Simulation summary

## CdMg6O7 (No. 71)
PET-OMAD-S (machine-learned potential) results
VRH shear modulus G: 102.3 GPa
E_VRH: 249.3 GPa
ν (Hill average): 0.219
longitudinal sound velocity v_l (polycrystalline): 8.037 km/s
polycrystalline shear wave velocity: 4.821 km/s
Debye temperature from elastic constants: 737.5 K

## ordered Ba0.5Ca0.5AuSb (No. 164)
DFT (PBEsol) results
VRH shear modulus G: 30.25 GPa
E_VRH: 76.61 GPa
elastic stiffness c11: 134.3 GPa
elastic stiffness c12: 58.69 GPa
elastic stiffness c13: 27.41 GPa
elastic stiffness c33: 56.42 GPa

## Mn2Sr2OS2F2 (No. 139)
SevenNet-l3i5 (machine-learned potential) results
VRH shear modulus G: 25.57 GPa
E_VRH: 66.24 GPa
ν (Hill average): 0.295
longitudinal sound velocity v_l (polycrystalline): 4.585 km/s
polycrystalline shear wave velocity: 2.470 km/s
Debye temperature from elastic constants: 314.7 K

## BiLi6Sb (No. 59), superlattice, 2/2 stacking
PET-MAD-S 1.6 (machine-learned potential) results
VRH shear modulus G: 23.68 GPa
E_VRH: 56.33 GPa
ν (Hill average): 0.189
longitudinal sound velocity v_l (polycrystalline): 3.800 km/s
polycrystalline shear wave velocity: 2.353 km/s
Debye temperature from elastic constants: 294.4 K

## AgBO2 (No. 12)
MACE-MPA-0 (machine-learned potential) results
VRH shear modulus G: 20.86 GPa
E_VRH: 55.42 GPa
ν (Hill average): 0.329
longitudinal sound velocity v_l (polycrystalline): 4.178 km/s
polycrystalline shear wave velocity: 2.111 km/s
Debye temperature from elastic constants: 296.9 K

## CsK4H5 (C2/m)
DFT (PBEsol) results
VRH shear modulus G: 9.80 GPa
E_VRH: 23.55 GPa
ν (Hill average): 0.202
longitudinal sound velocity v_l (polycrystalline): 3.571 km/s
polycrystalline shear wave velocity: 2.183 km/s

## InLiNa2Br6 (No. 146)
PET-MAD-S 1.6 (machine-learned potential) results
VRH shear modulus G: 7.65 GPa
E_VRH: 19.17 GPa
elastic stiffness c11: 32.38 GPa
elastic stiffness c12: 11.08 GPa
elastic stiffness c13: 5.55 GPa
elastic stiffness c33: 16.29 GPa

## Ga7NP3Sb3 (No. 160)
PET-OMat-S (machine-learned potential) results
VRH shear modulus G: 17.13 GPa
E_VRH: 46.67 GPa
elastic stiffness c11: 72.79 GPa
elastic stiffness c12: 57.83 GPa
elastic stiffness c13: 32.35 GPa
elastic stiffness c33: 120.2 GPa

## B4N2PAs (Pmm2)
DFT (PBEsol) results
VRH shear modulus G: 193.9 GPa
E_VRH: 449.0 GPa
ν (Hill average): 0.158
Vickers hardness predicted by an empirical model: 29.28 GPa
longitudinal sound velocity v_l (polycrystalline): 10.81 km/s
polycrystalline shear wave velocity: 6.890 km/s

## In2La3Si (No. 164)
MACE-MPA-0 (machine-learned potential) results
VRH shear modulus G: 16.51 GPa
E_VRH: 44.95 GPa
elastic stiffness c11: 77.86 GPa
elastic stiffness c12: 51.62 GPa
elastic stiffness c13: 29.39 GPa
elastic stiffness c33: 109.4 GPa

## Al2GaBAs4 (No. 156)
PET-MAD-S 1.6 (machine-learned potential) results
VRH shear modulus G: 48.82 GPa
E_VRH: 121.1 GPa
elastic stiffness c11: 141.5 GPa
elastic stiffness c12: 48.27 GPa
elastic stiffness c13: 32.80 GPa
elastic stiffness c33: 192.4 GPa

## Ag8Au3Cu (No. 12)
MACE-MPA-0 (machine-learned potential) results
VRH shear modulus G: 26.04 GPa
E_VRH: 71.56 GPa
highest phonon frequency at q = 0 for the cell used in the calculation: 155.5 cm^-1
ν (Hill average): 0.374
longitudinal sound velocity v_l (polycrystalline): 3.287 km/s
polycrystalline shear wave velocity: 1.475 km/s

## CuHg2GaTe2S2 (P1)
DFT (PBEsol) results
VRH shear modulus G: 21.08 GPa
E_VRH: 56.37 GPa
highest phonon frequency at q = 0 for the cell used in the calculation: 321.6 cm^-1
enthalpy of mixing ΔH_mix from the I-4 end members CuHg2GaTe4 and CuHg2GaS4: 20.01 meV atom⁻¹
ν (Hill average): 0.337
longitudinal sound velocity v_l (polycrystalline): 3.516 km/s

## AgAl2Sc3Se8 (No. 160)
PET-MAD-S 1.6 (machine-learned potential) results
VRH shear modulus G: 22.30 GPa
E_VRH: 59.98 GPa
highest phonon frequency at q = 0 for the cell used in the calculation: 337.1 cm^-1
enthalpy of mixing ΔH_mix from the F-43m end members Sc5AgSe8 and Al5AgSe8: -2.723 meV atom⁻¹
ν (Hill average): 0.345
longitudinal sound velocity v_l (polycrystalline): 4.514 km/s

## FrBiF6 (R-3)
SOGGA results
VRH shear modulus G: 5.75 GPa
E_VRH: 14.72 GPa
elastic stiffness c11: 22.78 GPa
elastic stiffness c12: 5.88 GPa
elastic stiffness c13: 4.11 GPa

## Ga4Pb3CdO10 (No. 1)
SevenNet-0 (machine-learned potential) results
VRH shear modulus G: 14.03 GPa
E_VRH: 36.41 GPa
ν (Hill average): 0.298
longitudinal sound velocity v_l (polycrystalline): 2.728 km/s
polycrystalline shear wave velocity: 1.464 km/s
Debye temperature from elastic constants: 191.1 K